First-principles data

DFT (r2SCAN) predicts that a dilute Sb impurity in orthorhombic ScHf2N2 (space group Immm) has a heat of solution of Sb on N's site of 3.93 eV, a heat of solution of Sb on N's site at saturation of 5.59 eV and a change of volume by one atom of Sb on N's site of 25.3 Å³.